DFT results

formula & symmetry & case & theory & theoretical smallest direct gap [eV] \\
\hline
monoclinic HgMoO$_4$ & C2/c & -1.2% (100) biaxial strain & DD-RSH-CAM & 4.715 \\
tetragonal AlH$_5$Na$_2$ & P4/mmm & - & evGW0@PBEsol & 4.873 \\